Calculated properties

Formula; Space group; System; Functional; Remark; Local Arrhenius slope −kB ∂ln D/∂(1/T) at 300 °C for net-transport, non-tracer D of Hf within the basal plane [eV]; log10[D_Hf (cm² s⁻¹)] for net mass transport, not tracer diffusion, at 100 °C, ⊥ c; log10[D_Hf (cm² s⁻¹)] for net mass transport, not tracer diffusion, at 300 °C, ⊥ c; log10[D_Hf (cm² s⁻¹)] for net mass transport, not tracer diffusion, at 400 °C, ⊥ c
HfAl₃; #139; stoichiometric crystal, D022 structure; RPBE + transition-state theory with r2SCAN vibrations; "the same calculation in r2SCAN missed its lab check on diffusion in compounds; a lower path may exist"; 3.28; -47.3; -31.9; -27.6